compound & symmetry & system & expt. & theory & remark & result \\
\hline
cluster of 3 Rh atoms on Ir(111) & - & lowest form found, unreacted with the surface & - & DFT-PBEsol & the same calculation in r2SCAN+rVV10 missed its lab check & energy gain per atom on clustering of isolated adatoms (positive if clustering is favorable) 0.42 eV; detachment energy of one atom to an isolated adatom 0.78 eV; E_form per atom (vs. bulk metal) 0.98 eV; mean adsorption energy per atom relative to free atoms (positive = exothermic) 5.69 eV \\
the gas-phase dissociative electron attachment e⁻ + C2H3Cl → CHClCH + H⁻ & - & parent molecule: chloroethylene & - & B2GP-PLYP-D3(BJ)//ωB97X-D3(BJ) & not checked against measurements & thermochemical threshold Eth(0 K) 4.21 eV \\
O at an interstitial site in amorphous Ga-Zn oxide (Ga:Zn = 2:1 at. ratio) & - & at a site where it rests at charge 0 as a peroxide ion, with O bonded to Ga at 1.86 Å, Ga at 1.92 Å, and O bonded to Ga at 2.04 Å, Zn at 2.11 Å & - & HISS & a learned potential made the glass; not checked against measurements, and a related check on crystals missed; a single hole may be bound too weakly; one site in one model; a lower form of another sort isn't counted & acceptor level (0/-1) below Ec 1.73 eV; double acceptor level (-1/-2) below Ec 2.67 eV; acceptor level (0/-1) above Ev 1.97 eV; double acceptor level (-1/-2) above Ev 1.03 eV \\
PtSi & Pnma, no. 62 & (011)-oriented surface, outer planes as cut: Si2/Si2/Pt2/Pt2 at depths of 0.0/1.0/1.9/2.2 Å, axes: 5.7 × 3.6 × 6.0 Å & PtSi (Pnma): work function 5.4 eV (300 K) & r2SCAN+rVV10//rev-vdW-DF2 & not checked against measurements; the surface reconstructs far from this termination & WF 4.38 eV \\
Al3Sc & Pm-3m, no. 221 & Ga on Al's site at the antiphase boundary on (111), with a shift of 1/2[1-10] & - & RPBE on rescaled r2SCAN geometries (VASP) & not checked against measurements & ΔE_seg (site adjacent to the fault plane, nearest position, negative = segregation favored) -0.006 eV; minimum segregation energy among sites near the fault, negative if attractive -0.028 eV \\
amorphous Si3N4 surface terminated with 4.3 NH2 and 4.3 NH per nm² & - & etch step (*N)3Si(NH2) + HF(g) + NH3(g) → (*N)3SiF + NH3(g) + NH3(g) (HF replacing NH2, with NH3 as the proton's relay), at the Si that starts bonded to N at 1.72, N at 1.75, N at 1.77 and N at 1.77 Å, whose 1.72 Å bond breaks, 1.16 nm² cell & - & HSE06-D3(BJ)//r2SCAN+rVV10 & r2SCAN+rVV10 missed its lab check on barriers; its edge-sharing tetrahedra may be unusually reactive; one patch of a glass that a learned potential made; one site of one small amorphous model; the surface is metastable, as it has a lower form & E(TS) − E(separated reactants) -0.11 eV; reverse activation barrier with respect to the adsorbed final state 1.50 eV \\
amorphous Al2O3 surface with an F coverage of 7.2 nm⁻² & - & reaction Al(NMe2)* + F* + Ga(NMe2)3(g) → Al(NMe2)2* + GaF(NMe2)2(g) at a top Al atom (originally bonded to 2 O and 2 F), 1.11 nm² cell & - & ωB97M-V//r2SCAN+rVV10 & not checked against measurements; a state may be metastable; one patch of a glass that a learned potential made; the surface is metastable, as it has a lower form & ΔE of ligand uptake 0.51 eV \\
gas-phase ion-pair formation e⁻ + V(OiPr)3 → V(OiPr)2⁻ + OiPr⁺ (rearranged) + e⁻ & - & - & - & B2GP-PLYP-D3(BJ)//ωB97X-D3(BJ) & not checked against measurements; spin-contaminated & thermochemical threshold Eth(0 K) 9.04 eV \\
bilayer of α-In2Se3 (fourfold side up) on α-In2Se3 (fourfold side down) with its upper layer shifted 5/12 of the cell's long diagonal from AbBcA AcBbA stacking & - & at -1% biaxial strain, sites lettered from the bottom, anions in capitals, AbBcA BaCcB is at 1/3 & - & r2SCAN+rVV10 & not checked against measurements; a layer's own planes slip at some shifts, so it may keep its form only by symmetry & stacking energy ΔE_stack relative to the AbBcA BaCcB registry 10.37 meV per unit cell; vertical distance between the nearest atomic planes of adjacent layers 3.154 Å; electrostatic potential of the top vacuum region relative to the bottom one 16.8 mV \\
OH-terminated amorphous TiO2 (4.1 OH nm⁻²) & - & tetrakis(dimethylamido)titanium adsorbed on a full inhibitor layer of (dimethylamino)trimethylsilane (bound by SiMe3(NMe2) + H* → SiC3H9* + C2H7N; 3.4 per nm²), less one molecule per cell,, 1.46 nm² cell & - & transition-state theory on HSE06-D3(BJ)//r2SCAN+rVV10 & not checked against measurements; one patch of a glass that a learned potential made; with estimated vibrations & activation energy of non-dissociative desorption at 250 °C (Arrhenius) 0.78 eV; log10 of the rate coefficient for molecular desorption in s⁻¹ at 150 °C 9.6; log10 of the rate coefficient for molecular desorption in s⁻¹ at 250 °C 11.4; log10 of the rate coefficient for molecular desorption in s⁻¹ at 350 °C 12.5 \\
gas-phase reaction CH3Cl → CH2Cl + H & - & - & - & CCSD(T)//PBE0-D3(BJ) & - & bond dissociation enthalpy (BDE) at 298 K 414.6 kJ mol⁻¹ \\
Si–O bond cleavage by aqueous F⁻ in the low-k organosilicate cluster model Si(CH3)3-OSiH3 & - & 3 further explicit waters, etchant at 1 mol/L, associative path & - & LC-ωPBE-D3(BJ)/SMD//B3LYP-D4 & this method missed its lab check; the change with temperature is unreliable & log10(k_Eyring/s⁻¹) per bond at 80 °C with 1 mol/L etchant -3.1 \\
amorphous In-Zn oxide (In:Zn = 1:3) & - & Zn atom (bonded to 4 O; 3.15 Å from the defect) at an O vacancy holding two H (charge 0; as two H on metals; the missing O was bonded to 2 In and 2 Zn; nearest metals Zn at 1.9 Å, Zn at 2.3 Å, In at 2.4 Å, In at 2.6 Å and Zn at 2.7 Å) & - & DFT-r2SCAN & not checked against measurements; a learned potential made the glass; includes a lasting rearrangement of the glass; with the core hole its sign may differ & Zn 1s XPS binding energy shift (initial-state approximation) referenced to the mean of all Zn sites in the defect-free film 0.11 eV; initial-state zinc 1s core-electron binding energy minus that of the same atom without the defect -0.03 eV \\
short-circuited Cu/o-Hf0.5Zr0.5O2/Cu heterostructure (polar Pca2_1 phase, all layers (001)-oriented) & - & 8 cation planes thick, ordered alloy, fcc Cu strained to fit the film, abrupt single-domain model, polarization counted from cubic fluorite & - & r2SCAN+rVV10 & not checked against measurements & bulk-normalized out-of-plane polarization at the film's midplane 106 % \\
La in place of Hf paired with a vacancy of O at the 180° domain wall on (110) in polar orthorhombic (Pca21) Hf0.5Zr0.5O2 & - & with the tetragonal pattern reversed and the polar layers in register, cations ordered in planes that alternate along c, charge +1, defect at (0, 0, 0) and (0.25, -0.25, 0.25) of the non-polar parent's cell, 3-fold O site, one defect per 74 Å² of wall, wall moving with oxygen crossing the cation plane & - & PBEsol on r2SCAN+rVV10 geometries & not checked against measurements; depends on the cell's width & DW migration barrier, defect-free, same wall area 0.256 eV \\
clean CoSi2(111) with the surface stacking sequence Si/Co/Si & - & Si atom (in SiH3; bonded to 3 H, and to Co of the surface) of reacted SiH4 (split into SiH3 (on Co) and H (on Co and Si)), coverage 0.91 per nm² & - & RPBE ΔSCF on r2SCAN+rVV10 geometries & its lab check passed, but had no case like this; other products may be lower & Si 2p3/2 core-level binding energy relative to EF (calibrated against one experimental peak) 99.22 eV; ΔEB(Si 2p3/2) relative to the substrate line -0.27 eV \\
polar orthorhombic (Pca21) Hf0.5Zr0.5O2 with Y on 6.25% of the cation sites and compensating vacancies on 1.56% of the O sites & - & stress-free, one quasi-random Hf15Zr15Y2O63 cell, uniform polarization reversal with oxygen crossing the cation planes, through Pbcm & - & r2SCAN+rVV10 & - & volume per cation site (TS) 33.13 Å3; computed energy band gap (at the transition state) 3.83 eV \\
YCo2Si2 & I4/mmm, no. 139 & (001) top surface, current along [100], single crystal with fully diffuse surfaces & - & r2SCAN + a Boltzmann size-effect model & not checked against measurements; its bulk resistivity comes from a calculation that missed its lab check & electrical resistivity at T = 295 K for a square cross-section interconnect line with 5 nm width 54.3 uOhm cm; electrical resistivity at T = 295 K for a square cross-section interconnect line with 10 nm width 35.9 uOhm cm; electrical resistivity at T = 295 K for a square cross-section interconnect line with 20 nm width 26.0 uOhm cm \\
gas-phase dissociative electron capture by [GaH3(thf)] producing H⁻ and neutral [GaH2(thf)] & - & thf: tetrahydrofuran & - & CCSD(T)//ωB97X-D3(BJ) & not checked against measurements & thermochemical threshold Eth(0 K) 2.85 eV \\
Pbca HfO2 doped with Mo on 12.5% of cation sites, charge-compensated by vacancies on 6.25% of cation sites & - & stress-free, one quasi-random Hf26Mo4O64 cell & - & DFT-PBEsol & not checked against measurements & shortest lattice parameter of the pseudocubic cell 4.948 Å; intermediate-length cell edge in the pseudocubic setting 5.038 Å; longest pseudocubic lattice constant 5.201 Å \\
diamond-cubic Ge & Fd-3m, no. 227 & F interstitial (F(i)), in its lowest form at each charge & - & DD-r2SCAN & - & principal value of the isotropic elastic dipole tensor, P, for q = -1 and EF = E_VBM (positive = expansive) 2.9 eV \\
the reaction Mo(C6H6)2(g) + 2 SiHCl3(g) + 2 H2(g) → MoSi2(s) + 2 C6H6(g) + 6 HCl(g) & - & - & - & ωB97M-V with measured sublimation enthalpies and rev-vdW-DF2's formation energy of the solid & this method missed its lab check & heat of reaction at 298 K (ΔH) 1.01 eV \\
decomposition of surface-bound MoOBr2 to surface-bound MoBr2 and oxygen adatom on Mo(321) & - & - & - & r2SCAN+rVV10//rev-vdW-DF2 & the same calculation in rev-vdW-DF2 missed its lab check; a pose with a barely broken bond is lower; further bonds break past the saddle & forward activation barrier from the adsorbed reactant 0.23 eV \\
baddeleyite-type HfO2 & - & Al on the Hf site (Al(Hf)), charge -1, C1 symmetry, atom: the defect's Al, with 6 O as neighbours & - & PBEsol at r2SCAN's lattice & - & ωE (stiffest axis, all other atoms clamped) 386 1/cm \\